Computed values

- clean Ge(001)-2×1, band of the Si-H stretch of SiH3 bonded to Si (the lower in wavenumber of 2 such; one mode per cell) at the reacting site after the step Si2H6(g) → Si2H5* + H* (at neighbouring atoms of two dimers in one row (bare Ge and bare Ge)), 2.6 nm² cell: r2SCAN+rVV10 (remark: not checked against measurements; this method's intensities are noisy on Si and Ge, and weak ones by twofold or more; the product may have lower forms) infrared intensity per cell for polarization perpendicular to the surface 15 km/mol
- LaNi₂Ge₂ (I4/mmm), r2SCAN-relaxed structure: HSE06 + Boltzmann transport with a constant relaxation time (remark: the same calculation in r2SCAN missed its lab check on Hall coefficients for a constant mean free path) initial slope dρ_H/dB of the ordinary Hall resistivity for B ∥ a at 295 K (negative if electron-like) 2.36 ×10⁻¹⁰ m³/C, ordinary Hall coefficient R_0 in the low-field limit (T = 295 K, H ∥ c, negative for electrons) -1.40 ×10⁻¹⁰ m³/C, orientation-averaged normal Hall coefficient at 295 K (low field, negative for n-type conduction) 1.11 ×10⁻¹⁰ m³/C
- Co-substituted polar orthorhombic ZrO₂ with Co on 3.12% of cation sites and 1.56% of the O sites vacant to compensate it, stress-free, single Zr₃₁CoO₆₃ special quasirandom structure, collective polarization reversal through the nonpolar tetragonal intermediate: r2SCAN+rVV10 average anion displacement relative to the cations 0.537 Å, average dynamical charge per anion along the switching path -1.97 e
- the gas-phase dissociative ionization e⁻ + SiH3(CH2SiMe3) → SiH3 + CH2SiMe3⁺ (rearranged) + 2 e⁻: PBE0-D3(BJ)//ωB97X-D3(BJ) (remark: not checked against measurements) thermodynamic threshold (T = 0 K) 10.02 eV
- CH₃O/RhAl(110), Al/Rh-terminated surface, cell cross-section 1.01 nm^2: r2SCAN+rVV10//rev-vdW-DF2 (remark: not checked against measurements; the surface itself rearranges; may be far too high, as forms that rebuild the surface were set aside) average formation energy per adsorbate at a coverage of 11.9 nm⁻², relative to gas-phase CH₄, H₂O and H₂ 0.80 eV
- elementary step MoCl* → Mo* + Cl* on Mo(110) in the presence of 23.2 preadsorbed B* per nm², cell cross-section 1.12 nm^2: r2SCAN+rVV10//rev-vdW-DF2 (remark: this method puts whole depositions too far uphill) reaction energy for separately adsorbed reactants and products 1.52 eV
- Si–C bond hydrolysis of the low-k SiCOH model cluster SiF₃-CH₃ in liquid water, neat H₂O, associative path, 3 added explicit H₂O: r2SCAN-D4/SMD//B3LYP-D4 (remark: this method missed its lab check) ΔG‡(25 °C, largest rise from reactants or any earlier minimum) 134.0 kJ mol⁻¹, lg(k/s⁻¹) per bond from Eyring theory in pure H2O at 25 °C -10.7
- Gd-substituted polar orthorhombic Hf₀.₅Zr₀.₅O₂ with Gd on 6.25% of cation sites and 1.56% of the O sites vacant to compensate it, biaxially strained (-1%) (001) film, single Hf₁₅Zr₁₅Gd₂O₆₃ SQS, coherent polarization reversal by exchange of the polar and nonpolar spacer layers: PBEsol (remark: the same calculation in r2SCAN+rVV10 missed its lab check; real films switch at far lower fields) homogeneous-switching coercive field from the path's steepest slope, forward 10.5 MV/cm, E_c (intrinsic, max. path slope, backward) 6.9 MV/cm
- HfZrO4 (Pc), interstitial H next to interstitial O, polar orthorhombic phase, Hf and Zr in alternate (001) planes, charge -1, at a 3-fold site of O, C1 symmetry, local vibrational mode: the 3rd highest of 3 found about its light atoms, a bend or wag of H across its bond to O: PBEsol at r2SCAN's lattice (remark: further local modes may be missing) harm. freq. 926 cm^-1
- reaction Rh(CH2CHCHCH2)(Cp)* + O* → Rh(CH2CHCHCH2)* + cyclo[CH(O)CHCHCHCH]* on Rh(111): RPBE//rev-vdW-DF2 (remark: this method puts whole depositions too far uphill) reaction energy for separately adsorbed reactants and products 0.45 eV
- monoclinic HfO₂ (P2₁/c), point defect Mo_Hf, charge -3, spin 1/2, about C1 symmetry, nucleus: Hf with 7 O at 1.99 to 2.41 Å and 1 Mo at 2.74 Å, 2.74 Å from the atom with the most spin: DD-PBE0 on HSE06 geometries (remark: this charge is never the stable one) integrated spin magnetization in the atom's Voronoi volume -0.072 electrons
- β-Si₃N₄, Vac_N-O_N pair, charge -1, spin 1/2, on the N site with 3 Si at a mean 1.73 Å and the N site with 3 Si at a mean 1.74 Å, about Cs symmetry, nucleus: N with 3 Si at 1.68 to 1.73 Å, 3.23 Å from the atom with the most spin, mean of 2 alike: HSE06 ¹⁴N principal hyperfine coupling constant (smallest in magnitude) 1.50 MHz, intermediate-magnitude principal value of the ¹⁴N hyperfine tensor 1.60 MHz, largest-magnitude principal component of the nitrogen-14 hyperfine interaction 2.25 MHz, core-polarization contribution to the ¹⁴N isotropic hyperfine coupling constant -0.12 MHz